{"formula": "rhombohedral SrNiAgZn", "sg": "#160", "xc": "DFT (PBEsol)", "calculated bandgap [eV]": 0.00}
{"formula": "rhombohedral Au3TaSeTe3", "sg": "#160", "xc": "MACE-MPA-0 (machine-learned potential)", "wavenumber of the lowest-lying optical phonon at the Brillouin zone centre (negative if imaginary) [cm^-1]": 19.92}
{"formula": "tetragonal CuGaSnTe4", "sg": "#82", "xc": "vdW-DF-cx", "calculated bandgap [eV]": 0.34}
{"formula": "Y2RuZn2", "sg": "I4/mmm", "xc": "LDA (VWN)", "remark": "doubtful", "N(E) within ~0.2 eV of EF [states/eV per atom]": 0.393}
{"formula": "YAu2Zn3", "sg": "P6/mmm", "case": "on the lattice of YNi2Zn3", "xc": "r2SCAN meta-GGA", "N(E) within ~0.2 eV of EF [states/eV per atom]": 0.378, "free-carrier plasma energy averaged over all directions [eV]": 5.768, "basal-plane Drude plasma energy ħω_p [eV]": 4.942, "c-axis unscreened plasma energy [eV]": 7.139, "product of resistivity and electron mean free path, averaged over directions [10⁻¹⁶ Ω m²]": 12.41, "in-plane ρλ product [10⁻¹⁶ Ω m²]": 14.54}
{"formula": "orthorhombic Pb4Se2STe", "sg": "#65", "xc": "B3LYP", "calculated bandgap [eV]": 1.39}
{"formula": "SbNS2F6", "sg": "C2/m", "case": "at 1 GPa", "xc": "HSE06+D3(BJ)", "calculated bandgap [eV]": 3.46}
{"formula": "tetragonal Zr2TiAu", "sg": "#123", "case": "-1.6% biaxial strain in the (100) plane", "xc": "PET-OMat-S (machine-learned potential)", "remark": "without LO-TO splitting", "highest optical phonon frequency at Γ [cm^-1]": 250}